{"formula": "cubic Ni-Zn-Bi compound NiZnBi", "sg": "F-43m", "xc": "r²SCAN", "enthalpy of formation [eV atom⁻¹]": -0.02}
{"formula": "CsNaTe", "sg": "P4/nmm", "xc": "HSEsol", "enthalpy of formation [eV atom⁻¹]": -1.15}
{"formula": "monoclinic barium vanadium oxide BaV3O8", "sg": "P21/m", "xc": "r²SCAN+U", "enthalpy of formation [eV atom⁻¹]": -2.67}
{"formula": "trigonal titanium oxide Ti6O", "sg": "P-31m", "case": "ISPIN = 1", "xc": "r²SCAN", "enthalpy of formation [eV atom⁻¹]": -0.88}
{"formula": "cubic calcium lead telluride CaPb15Te16", "sg": "Im-3m", "xc": "HSEsol", "enthalpy of formation [eV atom⁻¹]": -0.53}
{"formula": "rhombohedral K-Pd-Sn compound K6PdSn2", "sg": "R-3m", "xc": "r²SCAN", "enthalpy of formation [eV atom⁻¹]": -0.18}
{"formula": "rhombohedral As2 Ba1 Ga2 O7", "sg": "R32", "xc": "HSE", "enthalpy of formation [eV atom⁻¹]": -1.93}
{"formula": "triclinic Bi8 Ir7 O32 Sb1", "sg": "P1", "xc": "r²SCANh", "enthalpy of formation [eV atom⁻¹]": -1.00}
{"formula": "tetragonal ordered Mg0.5Cd0.25Zn0.25S", "sg": "I-42m", "xc": "r²SCAN+rVV10", "enthalpy of formation [eV atom⁻¹]": -1.25}
{"formula": "trigonal nickel vanadium oxide Ni2V4O9", "sg": "P-3c1", "xc": "r²SCAN", "enthalpy of formation [eV atom⁻¹]": -2.27}
{"formula": "hexagonal Ag1 As7 C8 Ta16", "sg": "P-6m2", "xc": "r²SCAN", "enthalpy of formation [eV atom⁻¹]": -0.60}
{"formula": "tetragonal Fe-Co compound Fe4Co5", "sg": "I4/mmm", "xc": "GGA-PBEsol", "enthalpy of formation [eV atom⁻¹]": 0.03}